YFe5B2 (space group Immm, #71) / r2SCAN / shear modulus G 102 GPa / modulus of elasticity 256 GPa / ν 0.25 / crystal density 6.87 g/cm^3 / bulk modulus B 168 GPa / universal elastic anisotropy index 0.95
CaPdPtIn2 (space group P4/nmm, #129) / r2SCAN / shear modulus G 17.5 GPa / modulus of elasticity 49.2 GPa / ν 0.41 / crystal density 8.62 g/cm^3 / bulk modulus B 84.4 GPa / universal elastic anisotropy index 1.9
Sn5Se5S (space group C2/m, #12) / r2SCAN+rVV10 / shear modulus G 22.8 GPa / modulus of elasticity 59.7 GPa / ν 0.31 / crystal density 5.82 g/cm^3 / bulk modulus B 51.0 GPa / universal elastic anisotropy index 1.7
Ta2MoGa (space group P4/mmm, #123) / r2SCAN / shear modulus G 92.6 GPa / modulus of elasticity 242 GPa / ν 0.31 / crystal density 13.3 g/cm^3 / bulk modulus B 208 GPa / universal elastic anisotropy index 0.30
HfNbMo2 (space group P4/mmm, #123) / r2SCAN / shear modulus G 40.0 GPa / modulus of elasticity 112 GPa / ν 0.40 / crystal density 11.1 g/cm^3 / bulk modulus B 189 GPa / universal elastic anisotropy index 1.2
Tb(NO3)3 (space group P2_1/c, #14) / r2SCAN+rVV10 / shear modulus G 15.3 GPa / modulus of elasticity 38.8 GPa / ν 0.27 / crystal density 3.60 g/cm^3 / bulk modulus B 25.7 GPa / universal elastic anisotropy index 1.7
SrLa5N6 (space group C2/m) / r2SCAN / shear modulus G 32.6 GPa / modulus of elasticity 89.3 GPa / ν 0.37 / crystal density 6.48 g/cm^3 / bulk modulus B 113 GPa / universal elastic anisotropy index 7.5
CoPdTe4 (space group P2/m, #10) / r2SCAN+rVV10 / shear modulus G 26.8 GPa / modulus of elasticity 69.4 GPa / ν 0.29 / crystal density 7.94 g/cm^3 / bulk modulus B 50.1 GPa / universal elastic anisotropy index 1.5